| Formula | System | Theory | Remark | Shortest bond from adsorbate O to surface Ge [Å] | Shortest H···O hydrogen-bond distance (surface S-H donor) [Å] | Largest Δr(O–O) upon adsorption [Å] |
|---|---|---|---|---|---|---|
| O3 adsorbed on Ge(100)-(2×1), with one SH and one H on each dimer, and every SH on the same side of the row | coverage 0.78 per nm², intact | r2SCAN+rVV10 | at best metastable, as a reacted form is lower in r2SCAN+rVV10; a bond of the surface opens | 1.83 | 2.27 | 0.227 |